Calculated properties

Crystal	Symmetry	Functional	Remark	Mixing enthalpy with respect to Cm SnPb5S3Te3 and Cm SnPb5S3Se3 [meV atom⁻¹]
monoclinic SnPb5S3Te2Se	Cm	HSE06	doubtful: it includes the strain energy of another functional's geometry	-1.123